At the r2SCAN+rVV10 level, a single Ag adatom at a close-packed step of Al(100) shows a nearest-neighbor Al distance at the step foot of 2.60 Å and a magnitude of the Hirshfeld spin moment at the step's foot of 0.00 Bohr magnetons.
According to rev-vdW-DF2, the band of the N-H stretch of hydrogen-bonded NH2 bonded to Si (the lower in wavenumber of 2 such; one mode per cell) at the reacting site before the step N-H* + N-Hf(NH2)3* → (N)2Hf(NH2)2* + NH3 (earlier: HfCl4 binds at N-H and loses Cl as HCl, then NH3 replaces the grafted group's Cl with NH2, releasing HCl (three times)) on (0001) face of beta-Si$_3$N$_4$ carrying 6.0 NH$_2$ sites and 6.0 NH sites per nm² (cell area 1.5 nm²) (remark: not checked against measurements) has an out-of-plane IR intensity per cell of 100 km/mol.
At the ωB97M-V//ωB97X-D3(BJ) level, gas-phase ligand exchange between ScBr$_3$ and SiCl$_4$ to form ScBr$_2$Cl and SiBrCl$_3$ shows an Eckart tunnelling factor κ at 100 °C for the highest TS of 1, an Eckart tunnelling factor κ at 200 °C for the highest TS of 1, an Eckart tunnelling factor κ at 300 °C for the highest TS of 1 and an Eckart tunnelling factor κ at 400 °C for the highest TS of 1.
At the PBEsol on HSE06 geometries level, Ca on Zr's site next to interstitial H in monoclinic ZrO2 (P21/c) (charge 0, spin 1/2, about C1 symmetry, nucleus: Zr with 7 O at 2.07 to 2.23 Å, 3.56 Å from the atom with the most spin, mean of 2 alike) (remark: this charge is never the stable one; the isotropic part is numerically unsure by about 3 MHz; the isotropic part lacks core polarization) shows a ⁹¹Zr isotropic hyperfine coupling constant of 4.34 MHz.
According to ωB97M-V/SMD//B3LYP-D4 with no outer waters, [Bi(NH$_2$OH)(OH)(H$_2$O)$_6$]2+ (solvent: water) (distorted dodecahedral, singlet, ligand bound by 1 amine N, protonated at O on N; ligand, in any protonation state: hydroxylamine) has an IAO net charge q(Bi) of 1.74 e, a NH$_2$OH ligand group charge from intrinsic atomic orbital analysis of 0.16 e, a ⟨q$_{IAO}$⟩ of the H₂O ligands of 0.10 e, a hydroxo ligand charge q(OH) from IAO population analysis of -0.51 e and a most positive H atomic charge (IAO) of 0.436 e.
At the HSE06 (partly with r2SCAN force constants) + T-matrix and Boltzmann transport level, the point defect P$_{i}$ in AlAs (-1 charge state, 1 × 10²⁰ defects per cm³, excluding phonon scattering by free carriers) (remark: the same calculation in r2SCAN missed its lab check on dopants that give free carriers; the defect's scattering is probably a little low; from a small supercell, whose images affect the defect strongly) shows a lattice thermal conductivity κ$_L$ at 300 K with the defect modeled as a massless force-constant perturbation of 30.1 W/(m K).
According to LAK on r2SCAN geometries, an O atom (bonded to 1 Ga and 3 Zn; 2.86 Å from the defect) at interstitial H (charge -1; as H on metal; nearest metals Zn at 1.8 Å, Zn at 1.8 Å, Zn at 2.6 Å, Zn at 2.8 Å and Zn at 2.8 Å) in Ga-Zn-O in the amorphous phase (Ga:Zn at. ratio 1:5) (remark: such values missed their lab check; a learned potential made the glass; usually not the lowest form at this charge) has a ¹⁷O quadrupolar coupling constant C_Q of -2.32 MHz.
At the r2SCAN meta-GGA level, Zr$_{Hf}$-Ta$_{Hf}$ in monoclinic HfO$_2$ (charge +1, atom: Zr with 7 O at 2.03 to 2.33 Å, part of the defect) shows a ground-state partial charge on zirconium from Bader analysis of 2.66 e.
At the rev-vdW-DF2 level, the band of the Si-O stretch of O bonded to Hf and Si (one mode per cell) at the reacting site before the step O-H* + (O)2Hf(NEtMe)2* → (O)3Hf(NEtMe)* + HNEtMe (earlier: Hf(NEtMe)4 binds at O-H and loses NEtMe as HNEtMe, then the grafted group loses NEtMe as HNEtMe to another O-H) on amorphous SiO$_2$ surface model (OH coverage = 4.1 nm⁻²) (cell area 1.5 nm²) (remark: not checked against measurements; one small patch, and a learned potential made the glass) shows an out-of-plane IR intensity per cell of 1.1 km/mol.
At the optB88-vdW//rev-vdW-DF2 level, O abstraction from HCOOH* forming CHOH* and O* on Mo(321) functionalized with 1.8 acac per nm² (1.67 nm² cell, acac: acetylacetonate) (remark: the same calculation in rev-vdW-DF2 missed its lab check on clean surfaces' barriers; the layer has a lower arrangement that the search missed; any barrier to entering the layer is left out) shows a saddle-point energy with respect to the gaseous reactant of -1.12 eV.
At the r2SCAN on HSE06 geometries level, C$_{N}$-Be$_{B}$ in h-BN (at the measured lattice, charge +1, spin 1/2, about Cs symmetry, nucleus: N with 3 B at 1.44 to 1.45 Å, 2.49 Å from the atom with the most spin, mean of 2 alike) shows a ¹⁴N nuclear quadrupole coupling constant of 0.30 MHz and a Voronoi spin population of the atom of 0.043 electrons.
At the r2SCAN+rVV10 on rescaled PBEsol geometries level, the solute element W at the (0001)-oriented free surface of Ru (P6$_3$/mmc) (non-reconstructed (01$\bar{1}$9) stepped surface, terraces of average width 10.5 Å bounded alternately by A and B steps, for the densely packed B step with triangular microfacets, W line density 1/(8.1 Å) along the step, taking W substituted for Ru in the topmost layer at mid-terrace as zero) (remark: not checked against measurements) shows a substitutional site energy at a step-edge Ru position of 0.18 eV, a site energy E$_{site}$ of an impurity substituting for an outermost-layer Ru atom at the bottom of the step of -0.32 eV, a site energy of the solute adsorbed at the step, with a bulk reservoir for the extra ruthenium atom of 0.99 eV and a relative energy of the adatom-on-terrace configuration (additional Ru atom taken at the bulk energy per atom) of 1.92 eV.
According to optB88-vdW//rev-vdW-DF2, the reaction Si$_3$H$_8$* → SiH$_3$SiHSiH$_3$* + H* on Si-terminated CoSi$_2$(111) precovered with 1.3 iPr-amd per nm² (1.49 nm² cell, iPr-amd: N,N'-diisopropylacetamidinate) (remark: not checked against measurements; an adsorbed state may be short-lived) has a ΔE of reaction with adsorbates at infinite separation of -0.69 eV.
According to HSE06 hybrid DFT, O-site vacancy in 2:1 In:Al amorphous oxide (cation atomic ratio) (averaged over sites) (remark: a learned potential made the glass; not checked against measurements; the RPA puts such levels lower in energy; leaves out sites that trap nothing, so probably too deep for the whole film; some of its traps are shallow in r2SCAN, and may ionise in a larger cell) has an E$_c$ − ε(2+/0) of -0.23 eV, a (+2/0) charge transition level below the conduction band minimum, after any downhill hop in each charge state of -0.30 eV and a +2/0 charge transition level below the conduction-band edge, without any site change between charge states of 0.12 eV.
According to r2SCAN on HSE06 geometries, Ta on Al's site in wurtzite AlN (P63mc) (charge -1, spin 3/2, about Cs symmetry, nucleus: Al with 4 N at 1.82 to 1.90 Å, 3.21 Å from the atom with the most spin, mean of 2 alike) (remark: sensitive to the k-mesh; the isotropic part lacks core polarization) has an isotropic hyperfine parameter a for ²⁷Al of 21.5 MHz and a b(²⁷Al) = (A$_∥$ − A$_{iso}$)/2 of 1.00 MHz.
At the r2SCAN meta-GGA level, Y$_{Ca}$-O$_{F}$ in alpha-CaF$_2$ (charge 0, atom: Ca with 1 O at 2.30 Å and 7 F at 2.36 to 2.43 Å, 2.3 Å from the defect) shows a ground-state partial charge on calcium from Bader analysis of 1.67 e and a change in Ca Bader charge relative to the perfect crystal of -0.02 e.
According to r2SCAN on r2SCAN+rVV10 geometries, a free-standing 8-cation-layer (0001) slab of hexagonal P-3m1 La$_2$O$_3$ (indices in the a, b, c = 3.9, 3.9, 6.1 Å setting, adsorbate-free) (remark: not checked against measurements) has an E$_{surf}$ (mean of both faces) of 0.79 J m-2, an excess energy over the bulk hexagonal (P-3m1) phase of 164.6 meV per cation and an abs. face-to-face vacuum-level offset of 0.00 eV.
According to ωB97M-V/SMD//B3LYP-D4, the cleavage by F⁻ with NH$_4$⁺ of the Si–N bond of Si(OSiH$_3$)(NH$_2$)$_2$–NHSiH$_3$, a silicon oxynitride cluster, in aqueous medium (3 additional explicit water molecules, 1 M preassociated etchant, associative pathway) (remark: this method missed its lab check; the change with temperature is unreliable; probably overstates the barrier, as another protonated group would leave first; ωB97M-V's Si-N barriers are far below those from measured etch rates) has a ΔG‡ at 80 °C (maximum rise in G from the reactants or any prior on- or off-path minimum) of 57.6 kJ mol⁻¹ and a lg(k/s⁻¹) per bond from Eyring theory at 80 °C and c(preassociated etchant) = 1 mol/L of 4.4.
At the r2SCAN meta-GGA level, an O atom (bonded to 3 In and 1 Ga; 3.20 Å from the defect) at an O vacancy holding two H (charge +2; as one H on metal and a hydroxyl; the missing O was bonded to 2 In and 1 Ga; nearest metals Ga at 1.8 Å, In at 2.3 Å, In at 2.9 Å, In at 3.7 Å and Ga at 3.7 Å) in In-Ga-O in the amorphous phase (In:Ga at. ratio 1:1) (remark: such values missed their lab check; a learned potential made the glass; the sign means little, as η is near 1) shows a ¹⁷O quadrupolar coupling constant C_Q of 1.39 MHz and an electric field gradient asymmetry parameter of 0.96.
At the r2SCAN+rVV10 level, the reaction BCl2* → BCl* + Cl* (decomposition of an adsorbed fragment; the group's Cl moves to a surface Si atom that is two bonds from its site, and its B atom bonds to a surface Ge atom that is two bonds from its site) at the two atoms of one dimer (Si-BCl2 and Si-Cl) on Si$_{0.5}$Ge$_{0.5}$(001)-(2×1) at the Si in-plane lattice parameter (ε = −2.0%), otherwise clean (2.36 nm² surface cell) (remark: one random arrangement of the alloy; the saddle covers only part of the step) shows a zero-point vibrational energy correction to the barrier height of -0.03 eV.
According to r2SCAN meta-GGA, As_Ga near the Al$_2$O$_3$/cation-terminated In$_{0.5}$Ga$_{0.5}$As(001) interface (3.1 Å into the In0.5Ga0.5As from interface 1, the upper cation-terminated (001) face of In0.5Ga0.5As against Al2O3, at a site bonded to 4 As, Fermi level at the VBM of In0.5Ga0.5As, against grey As and α-Ga) (remark: one site in one model; the defect moves or rebonds away from this site; not checked against measurements) has a defect formation energy in charge state 0 of 2.10 eV.
At the r2SCAN on r2SCAN+rVV10 cells level, a-ZrSiO$_4$ (remark: a learned potential made the glass) shows a calculated electronic gap with band tails included of 4.34 eV.
According to HSE06 hybrid DFT, interstitial-type O defect near the boundary of non-crystalline HfO$_2$ on non-crystalline Al$_2$O$_3$ (0.9 Å into the amorphous HfO2 from interface 1, bonded to 1 Hf + 1 O at charge +2, bonded to 2 Al + 1 Hf at charge -2) (remark: one site in one model; shallow levels aren't counted; includes a wider rearrangement of the stack; its depth differs with its charge) has an equilibrium trap charge state with E$_F$ at E$_v$ of a-HfO$_2$ of 2 e and an equilibrium charge state at E$_F$ = E$_C$ in a-HfO$_2$ of -2 e.
At the r2SCAN on HSE06 geometries level, the point defect Be$_{Si}$ in Si (charge -1, spin 1/2, about Cs symmetry, nucleus: Si with 4 Si at 2.36 to 2.37 Å, 3.91 Å from the atom with the most spin, mean of 2 alike) (remark: probably depends on the cell's size) shows a Voronoi spin population of the atom of 0.024 electrons.